BiSnZnCdSbTe (space group P3m1) by r²SCAN+rVV10 => shear modulus 17 GPa, Young's modulus 45 GPa
Tl4O4C (space group P-3m1) by r2SCAN => computed least direct gap 1.11 eV
AuBaP (space group P6_3/mmc) by HSEsol => computed band gap 0.0 eV
Sr3O2(SO4) (space group P21/m) by r2SCAN => formation energy -2.6 eV/atom
AlMn4Ti3 (space group Im-3m) by PBEsol => largest atomic moment 1.31 μB, magnetisation 0.47 T, size of the spin polarisation at Fermi level 55 %, lead of parallel spins over the best other order 76 meV per magnetic atom
Be2ZnSe3 (space group I-4m2) by r²SCAN+rVV10 => formation energy -0.9 eV/atom
AuNiTe (space group P2_1/m) by r²SCAN+rVV10 => magnetic moment 0.0 μB/atom
Ti4B2N (space group R-3m) by r2SCAN => density 4.64 g/cm³, energy above competing phases 78 meV/atom, cohesive energy 6.19 eV/atom, states at Fermi level 0.79 per eV per atom
Ag2TeO3 (silver(I) tellurite) (space group P2_1/c) by G0W0 from r²SCAN, before the exciton => computed band gap by G0W0, before the exciton 3.36 eV
Li5Fe4Co2As6 (space group P2) by r2SCAN => volume 16 Å³/atom
Bi6ZnNa (space group R-3) by r2SCAN => density 8.03 g/cm³, energy above competing phases 125 meV/atom, cohesive energy 2.01 eV/atom, states at Fermi level 0.17 per eV per atom
Au2Ga2SiO4 (space group P1) by r2SCAN => formation energy -1.8 eV/atom